Calculated properties

crystal & space group & functional & remark & E_mix (ref. In3AlP4 and In3GaP4, both R3m) [meV/atom] \\
\hline
In6AlGaP8 & Pm, monoclinic & PBE+D4 & doubtful: it includes the strain energy of another functional's geometry & 0.466 \\